First-principles data

compound & space group & case & theory & remark & result \\
\hline
Si0.5Ge0.5(100)-(2×1), with one F on each dimer atom & - & etch step F(g) → F (on the site's own Si), with the surface's Si-Si parted (the first reaction of F• near the Si-Ge dimer bond of (*GeF)(*Si)2SiF), at a site where one Si atom starts bonded to F at 1.59, Si at 2.35, Si at 2.36, Ge at 2.47 Å, 1.22 nm² cell & HSE06-D3(BJ)//r2SCAN+rVV10 & this method missed its lab check on barriers; a barrierless path may exist; a lower path may exist; another bond may react more easily; its electronic state is in doubt; one random arrangement of the alloy; semilocal DFT tends to lower or remove radicals' barriers; the etchant has already bound at the start; the saddle may be that of another motion & E_act relative to an intermediate state 0.45 eV; transition-state energy relative to the separated reactants -2.34 eV \\
H_i defect in amorphous In-Mg oxide, cation ratio In:Mg = 5:1 & - & charge -1, with H bonded to In at 2.07 Å, In at 2.10 Å, In at 2.42 Å, and 2.56 Å from the nearest O & r2SCAN & a learned potential made the glass; this method's wavenumbers just missed their lab check & highest harmonic vibrational frequency of H 987 1/cm; Bader charge of the hydrogen atom -0.51 e \\
initially bare Ag(111), after adsorbing 10.4 F per nm² & - & 0.86 nm² cell & r2SCAN+rVV10 & a rebuilt layer, which a real surface needn't reach; from a provisional projection & avg. ICOHP (Ag–Ag back bonds, intact), before modification, surface Ag binding 1 added F -0.61 eV; ⟨ICOHP⟩ of intact Ag–Ag backbonds, after modification, surface Ag with 1 added F -0.59 eV \\
amorphous In-Ga-Zn-O (In:Ga:Zn = 5:1:3) & - & O atom (neighbours In at 2.05 Å (which has 5 O), Zn at 2.05 Å (4 O), Zn at 2.06 Å (4 O), In at 2.16 Å (5 O); 2.5 Å from the defect) at an O vacancy (charge +2; the missing O was bonded to 2 In and 2 Zn; nearest metals In at 2.3 Å, In at 2.5 Å, Zn at 2.5 Å, Zn at 2.7 Å and Zn at 2.8 Å) & HSE06 on r2SCAN geometries & such values missed their lab check; a learned potential made the glass; includes a lasting rearrangement of the glass & ¹⁷O QCC (C_Q) 2.48 MHz; asymmetry parameter of the nuclear quadrupole interaction 0.50 \\
MgO & Fm-3m & interstitial Fe, in the lowest form on its migration path & HSE06 & a rival form or path lies close; the supercell may bias an open shell's anisotropy; not checked against measurements & lowest principal elastic dipole moment at charge 0 (positive sign: defect expands the lattice) 22.2 eV; second-largest principal component of the elastic dipole tensor for charge state 0 (positive if the defect expands the lattice) 24.6 eV; elastic dipole tensor, max. principal value (q = 0, > 0 for expansion) 39.3 eV \\
initially bare Au(100), after adsorbing 5.9 F per nm² & - & reaction 1/2 F2(g) → F(surface), 1.34 nm² cell & rev-vdW-DF2//r2SCAN+rVV10 & r2SCAN+rVV10 missed its lab check & average reaction energy from zero to this coverage -1.87 eV; average reaction energy from 3.0 per nm² to this coverage -1.74 eV \\
HfZrO4 (HZO) & Pc & H in an interstitial position neighboring a La-for-Hf substitution, polar orthorhombic phase, Hf and Zr in alternate (001) planes, charge -1, spin 1/2, about C1 symmetry, nucleus: Zr with 7 O at 2.07 to 2.30 Å, with the most spin & HSE06 & hardly checked against measurements for such a metal; this charge is never the stable one; the orbital term is left out, and may be large; the isotropic part lacks core polarization & ⁹¹Zr anisotropic hyperfine coupling constant b (A∥ = a + 2b) -16.3 MHz \\
O3 adsorbed on GaAs(100)-(2×2), ending in As dimers with one H each & - & coverage 0.78 per nm², intact & HSE06-D3//r2SCAN+rVV10 & not checked against measurements; at best metastable, as a reacted form is lower in r2SCAN+rVV10; a bond of the surface opens & adsorption energy (negative if bound) -2.21 eV \\
m-hafnium oxide & - & Li in an interstitial position neighboring a Ti-for-Hf substitution, charge -1, spin 1, about C1 symmetry, nucleus: O with 3 Hf at 2.09 to 2.21 Å and 1 Ti at 2.16 Å, 2.16 Å from the atom with the most spin & PBEsol on HSE06 geometries & - & ¹⁷O Fermi contact term 1.55 MHz; anisotropic ¹⁷O hyperfine coupling constant b (A∥ = a + 2b) -1.85 MHz; e²qQ/h for ¹⁷O 0.49 MHz; spin density integrated over the atom's Voronoi cell 0.058 electrons \\
monoclinic gallium oxide & - & Se-for-O substitution, charge +2, on the O site with 3 Ga at 1.84 to 1.94 Å, atom: Se with 1 O at 1.86 Å and 3 Ga at 2.35 to 2.68 Å, part of the defect & r2SCAN ΔSCF & such values missed their lab check, which had only other elements & ΔE_B(Se 3d) relative to Se_O (q = 0) 2.60 eV; initial-state component of the Se 3d XPS chemical shift, referenced to selenium substituting for oxygen in the 0 charge state 2.58 eV; final-state contribution to the Se 3d core-level shift relative to Se on the O site in charge state 0 0.02 eV \\
GaN (gallium nitride) & - & Mg-for-Ga substitution neighboring a B-for-Ga substitution, charge 0, spin 1/2, about C1 symmetry, nucleus: Ga with 4 N at 1.92 to 1.94 Å, 1.94 Å from the atom with the most spin & HSE06 & the isotropic part lacks core polarization & ⁶⁹Ga isotropic hyperfine coupling -95.3 MHz; axial hyperfine coupling constant b of ⁶⁹Ga (with A∥ = a + 2b) 3.24 MHz \\
p(2×2)-O/Ir(111) (0.25 ML, fcc hollow) & - & C atom (in C9H15Pt; bonded to 3 H and Pt; 4.0 Å above the adsorbate-free surface's top heavy atom; one of 2 alike) of the adsorbed product of the step Pt(MeCp)Me3 → C9H15Pt* + H* (Pt(MeCp)Me3 dissociates at a C-H bond of the ring's methyl), coverage 0.98 per nm² & r2SCAN ΔSCF on r2SCAN+rVV10 geometries & not checked against measurements; the product may have lower forms; a charge-transfer final state, so the main line may lie higher & C 1s XPS chemical shift vs. C bonded to 3 H and Pt in gas-phase (MeCp)PtMe3 (adsorbate-free surface work function added) 0.35 eV \\